Calculated properties

## As2 Bi3 Ga6 In2 Sb3 in C2, No. 5
r2SCAN meta-GGA results
excess enthalpy over a mechanical mixture of Pmm2 InGa₃AsSb₃ and Pmm2 InGa₃AsBi₃: 3.069 meV atom⁻¹